First-principles data

formula; symmetry; theory; mixing enthalpy with respect to P213 IrAsTe and P213 IrAsSe [meV/atom]
Ir2As2TeSe; P21; vdW-DF2; 20.07